Task: estimate the HISS+SOC result for AgAs₂ (space group P2₁/c).
Answer: theoretical energy gap 1.27 eV